Calculations on SrPt2GaSi (space group P4/nmm) with DFT (r2SCAN) yield a density of states at the Fermi energy including spin-orbit interaction of 0.53 per eV per atom. Calculations on Au12 Ca1 (space group I4/mmm) with DFT (r2SCAN) yield a C_abs/V of a small sphere in water (400–700 nm) of 27 μm²/μm³ and a C_abs/V of a small sphere in water (700–1350 nm) of 3.5 μm²/μm³. Calculations on Ga2 Y3 (space group P4/mbm) with DFT (r2SCAN) yield a reflectance at a wavelength of 450 nm of 35 %, a reflectance at a wavelength of 550 nm of 50 %, a reflectance at a wavelength of 633 nm of 60 % and a reflectance at a wavelength of 650 nm of 61 %. Calculations on Ca1 Ce1 N2 (space group I4_1/amd) with DFT (r2SCAN) yield an average QTAIM charge of Ca of 1.46 e, an average QTAIM charge of Ce of 1.97 e and an average QTAIM charge of N of -1.72 e. Calculations on Sc2TiNi2 (space group P4/mbm) with DFT (r2SCAN) yield a V/N of 17 Å³/atom. Calculations on Br7 Cs3 Sb1 (space group P4/mbm) with r2SCAN+rVV10 yield a computed minimum direct band gap of 0.23 eV and a computed band gap with SOC of 0.21 eV. Calculations on As2 Hg1 (space group C2/m) with r2SCAN+rVV10 yield a reflectance at a wavelength of 450 nm of 41 %, a reflectance at a wavelength of 550 nm of 42 %, a reflectance at a wavelength of 633 nm of 41 % and a reflectance at a wavelength of 650 nm of 41 %. Calculations on Au1 Ni1 Zn2 (space group P4/mmm) with DFT (r2SCAN) yield a product of resistivity and electron mean free path along the least favourable axis of 8.07 ×10⁻¹⁶ Ω m².